According to DD-r²SCANH, MgH5S3O11F3 (space group P1) has a lowest direct band-to-band transition energy minus band gap in DD-r2SCANH of 0.05 eV.
At the DD-r²SCANH with spin-orbit coupling level, CsScP2O7 (space group P312) shows a lowest direct band-to-band transition energy minus band gap in DD-r2SCANH of 0.04 eV.
At the DD-r²SCANH level, NaSiBO4 (space group P63) shows a lowest direct band-to-band transition energy minus band gap in DD-r2SCANH of 0.00 eV.
At the DD-r²SCANH level, inverse spinel Mg2TiO4 (space group Imma) shows a lowest direct band-to-band transition energy minus band gap in DD-r2SCANH of 0.04 eV.
According to DD-r²SCANH, zircon-type ScVO4 (space group I41/amd) has a lowest direct band-to-band transition energy minus band gap in DD-r2SCANH of 0.00 eV.
According to DD-r²SCANH with spin-orbit coupling, scheelite SrWO4 has a lowest direct band-to-band transition energy minus band gap in DD-r2SCANH of 0.00 eV.
According to DD-r²SCANH with spin-orbit coupling, LiInS2 (space group Pna21) has a lowest direct band-to-band transition energy minus band gap in DD-r2SCANH of 0.00 eV.
According to DD-r²SCANH with spin-orbit coupling, wurtz-stannite Li2CdSiS4 has a lowest direct band-to-band transition energy minus band gap in DD-r2SCANH of 0.03 eV.
At the DD-r²SCANH level, Ca2PH (space group R-3m) shows a lowest direct band-to-band transition energy minus band gap in DD-r2SCANH of 0.29 eV.
At the DD-r²SCANH with spin-orbit coupling level, La2CdGeO6 (space group R-3) shows a lowest direct band-to-band transition energy minus band gap in DD-r2SCANH of 0.02 eV.
According to DD-r²SCANH with spin-orbit coupling, Cs4MoO4(O2) (space group C2) has a lowest direct band-to-band transition energy minus band gap in DD-r2SCANH of 0.00 eV.
At the DD-r²SCANH with spin-orbit coupling level, Hf2TeO6 (space group C2/c) shows a lowest direct band-to-band transition energy minus band gap in DD-r2SCANH of 0.01 eV.
At the DD-r²SCANH with spin-orbit coupling level, CaPb2TeO6 (space group P21/c) shows a lowest direct band-to-band transition energy minus band gap in DD-r2SCANH of 0.03 eV.
According to DD-r²SCANH with spin-orbit coupling, Na3Au2O4F (space group C2/m) has a lowest direct band-to-band transition energy minus band gap in DD-r2SCANH of 0.30 eV.
According to DD-r²SCANH with spin-orbit coupling, Tl3TaS4 (space group I-43m) has a lowest direct band-to-band transition energy minus band gap in DD-r2SCANH of 0.23 eV.
At the DD-r²SCANH with spin-orbit coupling level, Ba2SbCl (space group Pnma) shows a lowest direct band-to-band transition energy minus band gap in DD-r2SCANH of 0.00 eV.
According to DD-r²SCANH, AlP3O9 (space group R32) has a lowest direct band-to-band transition energy minus band gap in DD-r2SCANH of 0.00 eV.
At the DD-r²SCANH level, Mg2P2O7·2H2O (space group Imm2) shows a lowest direct band-to-band transition energy minus band gap in DD-r2SCANH of 0.17 eV.
At the DD-r²SCANH with spin-orbit coupling level, Ra2HfO4 (space group I4/mmm) shows a lowest direct band-to-band transition energy minus band gap in DD-r2SCANH of 0.03 eV.
According to DD-r²SCANH with spin-orbit coupling, LiGaW2O8 (space group P2/c) has a lowest direct band-to-band transition energy minus band gap in DD-r2SCANH of 0.04 eV.
According to DD-r²SCANH with spin-orbit coupling, Na2GeO3 (space group Cmc21) has a lowest direct band-to-band transition energy minus band gap in DD-r2SCANH of 0.21 eV.
According to DD-r²SCANH with spin-orbit coupling, SrSiO3 (space group Pna21) has a lowest direct band-to-band transition energy minus band gap in DD-r2SCANH of 0.11 eV.
According to DD-r²SCANH, NaAlS2 (space group I-42d) has a lowest direct band-to-band transition energy minus band gap in DD-r2SCANH of 0.00 eV.
According to DD-r²SCANH, Na2[B(OH)4]Cl (space group P4/nmm) has a lowest direct band-to-band transition energy minus band gap in DD-r2SCANH of 0.00 eV.
According to DD-r²SCANH with spin-orbit coupling, La2BrCl2 (space group C2/m) has a lowest direct band-to-band transition energy minus band gap in DD-r2SCANH of 0.09 eV.
At the DD-r²SCANH with spin-orbit coupling level, Rb2GeS3 (space group C2/m) shows a lowest direct band-to-band transition energy minus band gap in DD-r2SCANH of 0.09 eV.
According to DD-r²SCANH with spin-orbit coupling, Rb2Ac2SeS3 (space group Pm) has a lowest direct band-to-band transition energy minus band gap in DD-r2SCANH of 0.03 eV.
According to DD-r²SCANH with spin-orbit coupling, double perovskite Cs2NaScBr6 has a lowest direct band-to-band transition energy minus band gap in DD-r2SCANH of 0.00 eV.
According to DD-r²SCANH with spin-orbit coupling, BaSi6ON8 (space group Imm2) has a lowest direct band-to-band transition energy minus band gap in DD-r2SCANH of 0.10 eV.
At the DD-r²SCANH with spin-orbit coupling level, GaGeTe (space group P-3m1) shows a lowest direct band-to-band transition energy minus band gap in DD-r2SCANH of 0.18 eV.
At the DD-r²SCANH level, jadeite (NaAlSi2O6) (space group C2/c) shows a lowest direct band-to-band transition energy minus band gap in DD-r2SCANH of 0.00 eV.
At the DD-r²SCANH with spin-orbit coupling level, Na2Po (space group Fm-3m) shows a lowest direct band-to-band transition energy minus band gap in DD-r2SCANH of 0.00 eV.